Calculated properties

| Crystal | System | Functional | Remark | Result |
|---|---|---|---|---|
| B monomer on Ru(10-10) | - | RPBE | the same calculation in r2SCAN+rVV10 missed its lab check on barriers; the program warned about an electronic state; the slab's magnetism may be an artefact | E_d (hopping, second easiest direction) 0.991 eV |
| hexagonal GaN | complex of gallium-site manganese and an interstitial lithium atom, lowest-energy configuration for each charge state | DD-r2SCAN | not checked against measurements | (+/0) defect level above the top of the valence band 1.31 eV; pressure coefficient of ε(+1/0) − E_V 13 meV/GPa; d(E_C − E_T)/dp, +1/0 level 24 meV/GPa |
| amorphous In-Zn-O with In:Zn = 5:1 | O atom (neighbours In at 1.99 Å (which has 4 O), In at 2.15 Å (5 O), In at 2.21 Å (5 O); 1.94 Å from the defect) at an O vacancy (charge +2; the missing O was bonded to 3 In; nearest metals In at 1.9 Å, In at 2.0 Å, In at 2.2 Å, In at 3.7 Å and In at 3.9 Å) | HSE06 ΔSCF on r2SCAN geometries | not checked against measurements; a learned potential made the glass; without the cell's charged background, about 0.2 eV higher per unit of positive charge | O 1s binding energy relative to the average for oxygen in the defect-free film 0.38 eV |
| amorphous InGaZnO₄ quenched at 270 K/ps | O atom (neighbours Ga at 1.85 Å (which has 4 O), Ga at 1.95 Å (5 O), Zn at 2.10 Å (4 O), In at 2.24 Å (5 O); 2.92 Å from the defect) at an O vacancy (charge +2; the missing O was bonded to 2 In and 1 Ga; nearest metals In at 2.6 Å, In at 2.6 Å, Zn at 2.8 Å, In at 2.9 Å and Ga at 3.1 Å), 1 eV smearing, energy calibration from the experimental ZnO peak position | r2SCAN with half a core hole | such values missed their lab check; a learned potential made the glass | rising-edge energy at 0.25 Mb in the O K-edge absorption spectrum 532.70 eV; intensity-weighted mean energy of the O K-edge absorption (528–548 eV) 539.09 eV; X-ray absorption peak energy E_p (O K edge, 1st of 2 peaks) 535.3 eV; energy of the 2nd of 2 peaks in the O K-edge XANES 542.7 eV |
| amorphous In-Ga-O with In:Ga = 1:5 | O atom (bonded to 3 Ga at 1.86 to 1.89 Å), no defects, quench #3 | HSE06 on r2SCAN geometries | such values missed their lab check; a learned potential made the glass | ¹⁷O quadrupole coupling C_Q (eQV_zz/h) 5.50 MHz |
| the gas-phase reaction NiCp(NO) → Ni(NO) + Cp | - | CCSD(T)//PBE0-D3(BJ) | not checked against measurements; the program warned about an electronic state; a large T1 diagnostic | ΔH_rxn at 298 K 499.3 kJ mol⁻¹ |
| α-cristobalite SiO2(101) with 4.9 single silanols per nm² | reaction O-Mn(C5H5)* + N2H4 → O-Mn(NHNH2)* + CpH (co-reactant's ligand exchange; following O-H* + MnCp2 → O-Mn(C5H5)* + CpH; the grafted Mn is bonded to one O and one OH of the surface), 1.63 nm² cell | HSE06-D3(BJ)//r2SCAN+rVV10 | not checked against measurements; other bonds change too; the reference surface isn't in its lowest form | reaction energy ΔE, separated reactants → separated products 0.42 eV; ΔE_rxn from the separated reactants to the adsorbed products, prior to desorption -0.44 eV; E_des of the gaseous product 0.86 eV |
| amorphous In-Ga-Zn oxide (In:Ga:Zn = 2:1:2) | O atom (bonded to 1 In, 1 Ga and 2 Zn at 1.91 to 2.24 Å), defect-free, quenched sample 7 | HSE06 on r2SCAN geometries | such values missed their lab check; a learned potential made the glass | ¹⁷O quadrupole coupling C_Q (eQV_zz/h) 2.29 MHz |